{"formula": "tetragonal Sn", "sg": "I41/amd", "case": "white-tin-type structure, in tension along [110], other stresses relaxed", "xc": "DFT (PBEsol)", "remark": "the same calculation in r2SCAN missed its lab check", "ideal tensile strength (first peak of the true stress) [GPa]": 4.02}
{"formula": "amorphous Ga-Zn-O with Ga:Zn = 5:1", "case": "O atom (of those within 4 Å) whose 1s level changes most at an O vacancy (charge 0)", "xc": "r2SCAN with a full core hole", "remark": "such values missed their lab check; a learned potential made the glass; some sites include a lasting rearrangement of the glass", "onset of the O K-edge absorption (where the cross-section reaches 0.25 Mb, with 1 eV broadening, calibrated to ZnO's measured peak, mean over 32 sites) [eV]": 532.33, "onset of the O K-edge absorption (where the cross-section reaches 0.25 Mb, with 1 eV broadening, calibrated to ZnO's measured peak, lowest of 32 sites) [eV]": 531.49, "onset of the O K-edge absorption (where the cross-section reaches 0.25 Mb, with 1 eV broadening, calibrated to ZnO's measured peak, highest of 32 sites) [eV]": 533.25, "scatter (1σ) of the onset of the O K-edge absorption (over 32 sites) [eV]": 0.45, "onset of the O K-edge absorption (where the cross-section reaches 0.25 Mb, with 1 eV broadening, calibrated to ZnO's measured peak, mean over the 3 sites where it's bonded to 2 Ga) [eV]": 531.64, "onset of the O K-edge absorption (where the cross-section reaches 0.25 Mb, with 1 eV broadening, calibrated to ZnO's measured peak, mean over the 14 sites where it's bonded to 2 Ga and 1 Zn) [eV]": 532.35}
{"formula": "one Bi adatom at the A step of Co(0001), the step with a square microfacet", "xc": "transition-state theory on RPBE", "remark": "the same calculation in r2SCAN+rVV10 missed its lab check on barriers", "rate per path of hopping along the step's foot (25 °C) [s⁻¹]": 6.9e+07, "rate per path of hopping along the step's foot (100 °C) [s⁻¹]": 5.1e+08, "rate per path of hopping along the step's foot (250 °C) [s⁻¹]": 5.1e+09, "rate per path of hopping along the step's foot (400 °C) [s⁻¹]": 1.8e+10}
{"formula": "SiO2 on (110)-oriented Si", "case": "interstitial H (charge -1; 8.4 Å into the Si from the interface; nearest its centre are H at 0.0 Å, Si at 1.7 Å and Si at 2.4 Å) in a stack", "xc": "PBEsol on HSE06 geometries", "remark": "atoms' shifts narrowly missed their lab check; one small model of the interface", "initial-state Si 2p binding-energy shift caused by the defect (one atom 1.7 Å from the defect's centre) [eV]": -0.45, "initial-state Si 2p binding-energy shift caused by the defect (one atom 2.4 Å from the defect's centre) [eV]": -0.33, "initial-state Si 2p binding-energy shift caused by the defect (mean over 2 atoms 2.5 Å from the defect's centre) [eV]": -0.32, "initial-state Si 2p binding-energy shift caused by the defect (mean over 3 atoms 2.6 Å from the defect's centre) [eV]": -0.44, "initial-state Si 2p binding-energy shift caused by the defect (one atom 2.8 Å from the defect's centre) [eV]": -0.26, "initial-state Si 2p binding-energy shift caused by the defect (mean over 2 atoms 2.9 Å from the defect's centre) [eV]": -0.27}
{"formula": "beta-Ga2O3", "sg": "C2/m", "case": "nitrogen-on-oxygen substitution complexed with a vacant gallium site (N_O–Vac_Ga), on the Ga site with 4 O neighbours at a mean 1.84 Å and the O site with 3 Ga neighbours at a mean 1.87 Å, net spin 2 μB at charge 0 and 1 μB at charge -1", "xc": "hybrid DFT (HSE06)", "remark": "one charge is never the lowest (negative U); such energies were too low in their lab check", "vertical photoionization energy (electron release from charge -1) [eV]": 2.87}
{"formula": "amorphous In-Ga-Zn oxide (In:Ga:Zn = 1:3:2)", "case": "O atom (bonded to 1 Ga and 2 Zn; to 1 Ga and 3 Zn without the defect; 2.16 Å from the defect) at interstitial H (charge -1; as a hydroxyl; nearest metals Zn at 2.4 Å, Zn at 2.4 Å, Zn at 2.4 Å, Ga at 2.6 Å and In at 2.7 Å)", "xc": "LAK on r2SCAN geometries", "remark": "such values missed their lab check; a learned potential made the glass; metals trap two of the electrons, and in HSE06 such forms are almost never as stable as charge +1; includes a lasting rearrangement of the glass", "quadrupole coupling C_Q of ¹⁷O [MHz]": 4.02}
{"formula": "AlN(0001) with 0.75 F per top-layer Al atom", "case": "surface Al atom (bonded to F and 3 N; 1.7 Å below the adsorbate-free surface's top heavy atom) beside intact adsorbed EtSH, coverage 1.00 per nm²", "xc": "PBEsol ΔSCF on r2SCAN+rVV10 geometries", "remark": "its lab check passed, but had no case like this; the slab has an unscreened polarization field; the slab's own field lowers the top's lines by roughly 0.55 eV against the substrate's; a bond of the surface opens", "core-level Al 2p3/2 binding-energy shift (relative to the substrate's own line) [eV]": -0.40}
{"formula": "InGaZnO4", "sg": "R3m", "case": "cleavage on the (0001) plane, cation-ordered R3m structure, cut between atomic planes 1.96 Å apart, with O outermost on one side and Ga and O on the other", "xc": "DFT (r2SCAN)", "remark": "not checked against measurements; may depend on the slab's thickness", "rigid work of separation (both faces together, unrelaxed) [J/m²]": 4.36, "rigid work of separation per broken bond [eV]": 2.59}
{"formula": "aqueous conversion of [VO(C4H4O6)(H2O)3] (distorted octahedral, doublet, ligand bound by 1 alcohol O and 1 carboxyl O, protonated at alcohol O and carboxyl O) to [VO(C4H4O6)(H2O)2] (square pyramidal, doublet, ligand bound by 1 alcohol O and 1 carboxyl O, protonated at alcohol O and carboxyl O)", "case": "balanced by liquid water; ligand, in any protonation state: L-tartrate", "xc": "PBE0-D3(BJ)/SMD//B3LYP-D4 with no outer waters", "remark": "not checked against measurements", "standard Gibbs energy change at 25 °C [kJ/mol]": -5.6}
{"formula": "an adlayer of SiCl on Rh(100)", "case": "1.16 nm² cell", "xc": "optB88-vdW//rev-vdW-DF2", "remark": "lies above a mixture of thinner and denser layers in rev-vdW-DF2", "mean formation energy per adsorbate (3.4 per nm², against SiH4(g), HCl(g) and H2(g)) [eV]": -3.55, "mean formation energy per adsorbate (5.2 per nm², against SiH4(g), HCl(g) and H2(g)) [eV]": -3.59}
{"formula": "gas-phase protonolysis NiCl2 + CH3CH(CH3)OH → Ni(CH3CH(CH3)O)Cl + HCl", "xc": "PBE0-D3(BJ)//ωB97X-D3(BJ)", "remark": "the same calculation in ωB97M-V missed its lab check on transition metals' reaction enthalpies", "reaction enthalpy at 298 K [kJ/mol]": 50.3}
{"formula": "m-Hf0.5Zr0.5O2 (101) slab in vacuum (P21/c, 8 cation layers)", "case": "Hf and Zr in alternate planes, with 2 H2O taken up on each face per 41 Å² cell", "xc": "LDA on r2SCAN+rVV10 geometries", "remark": "not checked against measurements; sensitive to the arrangement of H", "magnitude of the difference between its faces' vacuum levels [eV]": 0.01}
{"formula": "cubic Sc2O3", "sg": "Ia-3", "case": "interstitial H, net spin 1 μB at charge 0 and 0 μB at charge -1", "xc": "DFT (r2SCAN)", "remark": "one charge is never the lowest (negative U)", "mass-weighted displacement ΔQ between the charge states (0/-1) [amu^½ Å]": 2.33, "largest displacement of an atom between the charge states (0/-1) [Å]": 0.15}
{"formula": "one N2 molecule on a free-standing h-BN monolayer with a pore of four hexagons fused like pyrene (16 atoms removed), each of the 10 pore-edge atoms saturated by one H", "case": "the relaxed defect's two sides differ, and one is called the upper", "xc": "r2SCAN+rVV10", "remark": "r2SCAN+rVV10 missed its lab check on the few such cases measured", "adsorption energy (in its physisorption well on the upper side, negative if bound) [eV]": -0.120}
{"formula": "aqueous-phase Si-C oxidation of SiF3-CH2SiH3 (cluster model of either SiC or SiCO) by HO2⁻", "case": "3 further explicit waters, etchant at 1 mol/L, multistep oxidation", "xc": "ωB97M-V/SMD//B3LYP-D4", "remark": "this method missed its lab check; no saddle was found, so a constrained structure stands in for it; in ωB97M-V/SMD it lies below a neighboring minimum, so is no barrier from that side", "Gibbs energy of the first transition state relative to the separated reactants (Si-O forms, 25 °C) [kJ/mol]": 20.9}
{"formula": "Ni/Ag(110) (single adatom)", "xc": "transition-state theory on PBEsol with r2SCAN+rVV10's prefactor", "remark": "the same calculation in r2SCAN+rVV10 missed its lab check on barriers; the adatom is metastable, as it's lower once it enters or rearranges the surface", "rate per path of hopping in the second easiest direction (25 °C) [s⁻¹]": 1.7e-15, "rate per path of hopping in the second easiest direction (100 °C) [s⁻¹]": 5.3e-10, "rate per path of hopping in the second easiest direction (250 °C) [s⁻¹]": 0.00094, "rate per path of hopping in the second easiest direction (400 °C) [s⁻¹]": 2.8}
{"formula": "orthorhombic PdSi", "sg": "Pnma", "case": "MnP-type structure, axes b < a < c, in shear on (001) along [010], other stresses relaxed", "xc": "DFT (r2SCAN)", "remark": "the structure may change to another form before the highest stress; past the first instability in r2SCAN", "lowest phonon frequency (over a small supercell's wavevectors without the translations, negative if imaginary, at 17.5% shear strain) [THz]": -0.24, "lowest phonon frequency (over a small supercell's wavevectors without the translations, negative if imaginary, at 21% shear strain) [THz]": -1.14, "lowest phonon frequency (over a small supercell's wavevectors without the translations, negative if imaginary, at 24.5% shear strain) [THz]": -1.70}
{"formula": "hydroxylated hexagonal La2O3(0001), with 10.0 OH per nm²", "case": "band of the bend of OH bonded to Hf and two La (the lower in wavenumber of 2 such; one mode per cell) at the reacting site after the step O-H* + O-HfCl3* → (O)2HfCl2* + HCl (earlier: HfCl4 binds at O-H and loses Cl as HCl), 1.2 nm² cell", "xc": "rev-vdW-DF2", "remark": "such values missed their lab check in r2SCAN+rVV10; one of several forms of this termination; the product may have lower forms", "harmonic wavenumber [cm-1]": 623}
{"formula": "monoclinic HfO2", "sg": "P21/c", "case": "Ca on Hf's site next to Nb on Hf's site, in its lowest form at each charge", "xc": "DD-r2SCAN", "remark": "the pair may not be bound; the supercell may bias an open shell's anisotropy; not checked against measurements", "slope of the formation energy with tensile biaxial strain in the (001) plane (charge -3, Fermi level at the valence band top) [meV/%]": -279, "slope of the formation energy with tensile strain under uniaxial stress along [100] (charge -3, Fermi level at the valence band top) [meV/%]": -203}
{"formula": "cubic GaAs", "case": "oxygen-on-arsenic substitution complexed with a silicon-on-gallium substitution (O_As–Si_Ga), charge +2, Cs symmetry, local vibrational mode: the 4th highest of 4", "xc": "DFT (r2SCAN)", "share of the mode's kinetic energy (on the defect's Si)": 0.60, "share of the mode's kinetic energy (on the defect's O)": 0.16, "share of the mode's kinetic energy (on a Ga 1.98 Å from the defect's O)": 0.10, "share of the mode's kinetic energy (on an As 2.49 Å from the defect's Si)": 0.06, "angle of the motion from a ⟨111⟩ direction (for the defect's Si) [degrees]": 7}
{"formula": "YF3(010)", "case": "reaction YI3* → Y vacancy + YI3(g) at a top Y atom (originally bonded to 8 F), 1.66 nm² cell", "xc": "r2SCAN+rVV10", "remark": "not checked against measurements", "desorption energy of the etch product [eV]": 6.21}
{"formula": "bare diamond(100) with an (2×1) reconstruction of symmetric dimers", "case": "surface C atom (bonded to 3 C, and to Cl of the adsorbate; 0.1 Å above the adsorbate-free surface's top heavy atom) beside reacted BCl3 (split into BCl2 (on C) and Cl (on C)), coverage 0.99 per nm²", "xc": "r2SCAN on r2SCAN+rVV10 geometries", "remark": "other products may be lower", "Bader charge of C (ground state) [e]": 0.10, "Bader charge of C (with the core hole, counting its charge) [e]": -0.72}
{"formula": "germanium diffusing through bulk iridium", "xc": "DFT (r2SCAN)", "remark": "this method missed its lab check", "migration barrier of the pair of substitutional Ge and a vacancy on Ir sites [eV]": 2.17}
{"formula": "Ta/Pt(100), single adatom at a close-packed step", "xc": "transition-state theory on PBEsol with r2SCAN+rVV10's prefactor", "remark": "the same calculation in r2SCAN+rVV10 missed its lab check on barriers; the adatom is metastable, as it's lower once it enters or rearranges the surface", "rate per path of hopping along the step's foot (25 °C) [s⁻¹]": 9.3e-07, "rate per path of hopping along the step's foot (100 °C) [s⁻¹]": 0.0051, "rate per path of hopping along the step's foot (250 °C) [s⁻¹]": 92, "rate per path of hopping along the step's foot (400 °C) [s⁻¹]": 21000}